Calculated properties

formula & space group & theory & result \\
\hline
orthorhombic NiSi$_{3}$Y$_{2}$ & C222$_{1}$, #20 & DFT (r2SCAN) & atomic volume 18 Å³ per atom \\
hexagonal Be$_{4}$Lu$_{2}$O & P-6m2, #187 & DFT (r2SCAN) & total magnetic moment per atom 0.0 μB/atom \\